First-principles data

| formula | space group | case | functional | remark | formation energy for EF in the middle of the band gap [eV] |
|---|---|---|---|---|---|
| BiSb3Se6 | P2_1/m | Sb-on-Bi antisite, growth conditions most conducive to defect formation | r2SCAN+rVV10 with HSE06 band edges | - | 0.02 |
| SnNa2K3P3 | Cmce | K-site vacancy, at (0.17, 0.23, 0.82), Wyckoff 16g, synthesis conditions most conducive to this defect | r2SCAN+rVV10 with HSE06 band edges | further charges may be stable | 0.87 |
| CaFe2O4-type La2BaO4 | - | Cl-on-O substitution, Wyckoff 4c, x = 0.07, y = 0.25, z = 0.58, in the chemical potential limit that most favors the defect | r2SCAN with HSE06 band edges | further charges may be stable | 0.28 |
| TeSe5 | C2 | Te vacancy, in the growth that favours it most | r2SCAN+rVV10 with HSE06 band edges | further charges may be stable; From another starting structure this defect rearranged the whole cell, so a lower form exists, its energies are upper limits, and its levels may be wrong | 0.95 |
| RuPS | P2_1/c | Ru-site vacancy, growth conditions most conducive to defect formation | r2SCAN with HSE06 band edges | further charges may be stable | 3.14 |
| NaGaO2 | Pna21 | C on O's site, site 4a at 0.04 0.59 0.36, in the growth that favours it most | r2SCAN with HSE06 band edges | further charges may be stable | 3.86 |
| Pb(OH)Cl | C2/m | Cl vacancy, in the growth that favours it most | r2SCAN+rVV10 with HSE06 band edges | - | 0.54 |
| ordered InAs0.75P0.25 | P-43m | H at an interstitial site, growth conditions most conducive to defect formation | r2SCAN+rVV10 with HSE06 band edges | - | 1.30 |
| terbium phosphate | I4_1/amd | Zr-on-Tb substitution, growth conditions most conducive to defect formation | r2SCAN with HSE06 band edges | - | 0.37 |
| ordered Hg0.75Zn0.25S | P-43m | H at an interstitial site, growth conditions most conducive to defect formation | r2SCAN+rVV10 with HSE06 band edges | - | 0.66 |
| Cd2MgSe2S | Cmc2_1 | Cd-site vacancy, growth conditions most conducive to defect formation | r2SCAN+rVV10 with HSE06 band edges | - | 1.90 |
| AgBaP3O9 | P2_12_12_1 | O-site vacancy, 4a site, fractional coordinates 0.19, 0.7, 0.13, growth limit where the defect forms most readily | r2SCAN with HSE06 band edges | further charges may be stable | 2.20 |
| β-gallium oxide | C2/m | Er-on-Ga substitution, 4i site at (0.34, 0, 0.19), under the growth conditions most favorable for the defect | r2SCAN with HSE06 band edges | - | 1.25 |
| Mo2O11P2 | Pnma | F-on-O substitution, Wyckoff 4c, x = 0.05, y = 0.25, z = 0.08, in the chemical potential limit that most favors the defect | r2SCAN with HSE06 band edges | - | -0.19 |
| Rb2Te3 | Pnma | As-on-Te substitution, Wyckoff 4c, x = 0.38, y = 0.25, z = 0.17, in the chemical potential limit that most favors the defect | r2SCAN+rVV10 with HSE06 band edges | - | 0.52 |
| ordered Ga1.5Al0.5O3 | R-3 | O-site vacancy, Wyckoff position 18f (0.01, 0.7, 0.12), at the chemical potential limit most favorable to the defect | r2SCAN with HSE06 band edges | further charges may be stable | 0.99 |
| Ga2Ag2SeS3 | C2 | Ag-on-Ga antisite, growth conditions most conducive to defect formation | r2SCAN with HSE06 band edges | further charges may be stable | 1.18 |
| O'-form phosphorus pentoxide | - | Li at an interstitial site, growth conditions most conducive to defect formation | r2SCAN+rVV10 with HSE06 band edges | - | 1.06 |
| 2H delafossite CuYO2 | - | Zr-on-Y substitution, growth conditions most conducive to defect formation | r2SCAN with HSE06 band edges | - | 1.68 |
| MoCu2Se4 | P-42m | N-on-Se substitution, growth conditions most conducive to defect formation | r2SCAN+rVV10 with HSE06 band edges | - | 2.52 |
| indium vanadate-V | - | H at an interstitial site, growth conditions most conducive to defect formation | r2SCAN with HSE06 band edges | - | -0.59 |
| GaMg2AgTe4 | I-42m | Li-on-Mg substitution, growth conditions most conducive to defect formation | r2SCAN+rVV10 with HSE06 band edges | further charges may be stable | 0.06 |
| VZnAgO4 | I-4 | Ag-on-Zn antisite, assuming phase equilibrium with the bulk decomposition products | r2SCAN with HSE06 band edges | further charges may be stable | 0.83 |
| ordered Ba0.8Sr0.2O | I4/m | La-on-Sr substitution, growth conditions most conducive to defect formation | r2SCAN with HSE06 band edges | - | -1.81 |
| AlMg2AgSe4 | I-42m | Sr-on-Ag substitution, growth conditions most conducive to defect formation | r2SCAN+rVV10 with HSE06 band edges | - | 1.65 |
| baghdadite (ZrCa3Si2O9) | - | N-on-O substitution, lattice site 4e (0.38, 0.61, 0.73), growth environment where the defect forms most readily | r2SCAN with HSE06 band edges | - | 1.23 |
| BiPO4 | P21/m | Mg on Bi's site, in the growth that favours it most | r2SCAN with HSE06 band edges | further charges may be stable | 0.83 |
| Sr2InTaO6 | C2/m | In on Sr's site, in the growth that favours it most | r2SCAN with HSE06 band edges | - | 0.98 |
| ordered Mg0.75Zn0.25O | Cmmm | Li-on-Mg substitution, 2a site, fractional coordinates 0, 0, 0, growth limit where the defect forms most readily | r2SCAN with HSE06 band edges | further charges may be stable | -0.43 |
| NbCuO3 | P2_1/c | C-on-O substitution, lattice site 4e (0.05, 0.06, 0.81), growth environment where the defect forms most readily | r2SCAN with HSE06 band edges | - | 5.59 |
| MgSiAsP | I2_12_12_1 | C-on-P substitution, growth conditions most conducive to defect formation | r2SCAN with HSE06 band edges | - | 2.29 |
| KNaLaNbO5 | P4/nmm | Zr on La's site, in the growth that favours it most | r2SCAN with HSE06 band edges | further charges may be stable | 0.26 |